Compound, Space group, Theory, Result
tetragonal Ba5I4Pb, "I4/m, #87", r2SCAN+rVV10, mean Bader charge (Ba) 1.22 e; mean Bader charge (Pb) -2.16 e; mean Bader charge (I) -0.99 e
trigonal SnTe2, "P-3m1, #164", r2SCAN+rVV10, mean Bader charge (Sn) 0.86 e; mean Bader charge (Te) -0.43 e
Mg3ZnSe4, P-43m, r2SCAN+rVV10, mean Bader charge (Mg) 1.65 e; mean Bader charge (Zn) 0.85 e; mean Bader charge (Se) -1.45 e
orthorhombic CaLiSb, "Pnma, #62", r²SCAN, mean Bader charge (Li) 0.86 e; mean Bader charge (Ca) 1.40 e; mean Bader charge (Sb) -2.26 e
tetragonal La2Ni3P4Pd, "P-4m2, #115", r²SCAN, mean Bader charge (La) 1.59 e; mean Bader charge (Ni) -0.01 e; mean Bader charge (Pd) -0.33 e; mean Bader charge (P) -0.71 e
tetragonal AuCuTi2, "P4mm, #99", r²SCAN, mean Bader charge (Ti) 0.91 e; mean Bader charge (Cu) -0.54 e; mean Bader charge (Au) -1.19 e
orthorhombic TaZn5Zr6, "Immm, #71", r²SCAN, mean Bader charge (Zr) 1.08 e; mean Bader charge (Ta) -1.12 e; mean Bader charge (Zn) -1.07 e
triclinic As2CsH2O8Sc, "P-1, #2", r²SCAN, mean Bader charge (Cs) 0.91 e; mean Bader charge (Sc) 2.20 e; mean Bader charge (H) 0.64 e; mean Bader charge (As) 2.86 e; mean Bader charge (O) -1.26 e
trigonal As2HgO6, "P-31m, #162", r²SCAN, mean Bader charge (Hg) 1.28 e; mean Bader charge (As) 2.87 e; mean Bader charge (O) -1.17 e
monoclinic Br6GdRb3, "C2, #5", r2SCAN+rVV10, mean Bader charge (Rb) 0.85 e; mean Bader charge (Gd) 2.02 e; mean Bader charge (Br) -0.76 e
tetragonal BaIn4Sn2, "P4_2/mnm, #136", r²SCAN, mean Bader charge (Ba) 1.29 e; mean Bader charge (In) -0.01 e; mean Bader charge (Sn) -0.63 e
orthorhombic GaMn5Ti6, "Immm, #71", r²SCAN, mean Bader charge (Ti) 1.07 e; mean Bader charge (Mn) -1.04 e; mean Bader charge (Ga) -1.22 e
C22H16O, P-1, r2SCAN+rVV10, mean Bader charge (C) 0.01 e; mean Bader charge (H) 0.06 e; mean Bader charge (O) -1.19 e
triclinic C28H32N6, "P-1, #2", r2SCAN+rVV10, mean Bader charge (C) 0.21 e; mean Bader charge (H) 0.04 e; mean Bader charge (N) -1.22 e
Ca2CuIrN2, Pmmm, r²SCAN, mean Bader charge (Ca) 1.46 e; mean Bader charge (Cu) 0.24 e; mean Bader charge (Ir) -0.17 e; mean Bader charge (N) -1.50 e
tetragonal AuIrSr4, "P4/mmm, #123", r²SCAN, mean Bader charge (Sr) 1.18 e; mean Bader charge (Ir) -2.66 e; mean Bader charge (Au) -2.07 e